{"formula": "the aqueous cleavage of the B-O bond of BF2-OSi(OH)3 (a cluster model of borosilicate glass) by water (helped by NH3)", "case": "3 further explicit waters, etchant at 1 mol/L, associative path", "xc": "ωB97M-V/SMD//B3LYP-D4", "remark": "this method missed its lab check", "electronic energy of the reactant complex relative to the separated reactants [kJ/mol]": -59.6, "electronic energy of the first intermediate relative to the separated reactants (adduct) [kJ/mol]": -159.4, "electronic energy of the second transition state relative to the separated reactants (H transfer) [kJ/mol]": -85.9, "electronic energy of the second intermediate relative to the separated reactants (adduct) [kJ/mol]": -93.5, "electronic energy of the product complex relative to the separated reactants [kJ/mol]": -154.8}
{"formula": "second transition state in the aqueous cleavage of the Si-Ge bond of Si(OH)-Ge at a corner of a ten-atom cage cut from silicon and capped with H, as on a (111) face, with Si elsewhere (a cluster model of SiGe) by water", "case": "3 further explicit waters, in pure water, direct path with no adduct; at this point: H transfer", "xc": "ωB97M-V/SMD//B3LYP-D4", "intrinsic atomic orbital charge on the central Si [e]": 1.08, "intrinsic atomic orbital charge on the leaving Ge [e]": -0.24}